Computed values

1. YNi2Ga (space group P63/mmc), (11-20) surface, 10.2 Å film: r²SCAN work function φ 4.0 eV
2. HfTiCu (110) (space group P4/nmm), d_slab = 10.8 Å: r2SCAN+rVV10 work function φ 4.1 eV